{"formula": "SrCaCu2Ga2", "sg": "P-3m1, trigonal", "xc": "r²SCAN", "Drude plasma frequency [eV]": 5.32, "rms Fermi velocity ⟨v_F²⟩^(1/2) [×10⁵ m/s]": 6.06, "interconnect figure of merit ρλ [×10⁻¹⁶ Ω m²]": 11.5, "lowest Drude plasma frequency [eV]": 3.72, "largest intraband plasma frequency [eV]": 5.97, "best-axis ρλ [×10⁻¹⁶ Ω m²]": 9.29}